DFT results

formula; space group; functional; calculated excess of the least direct gap over the band gap by DD-RSH-CAM [eV]
Bi2SiO8S; I-4, tetragonal; DD-RSH-CAM with spin-orbit coupling; 0.00
2H-MoTe2; P63/mmc; DD-RSH-CAM with spin-orbit coupling; 0.15
CdIn2Se4; P-42m; DD-RSH-CAM with spin-orbit coupling; 0.00
Zn3HgTe4; Pmn21, orthorhombic; DD-RSH-CAM with spin-orbit coupling; 0.00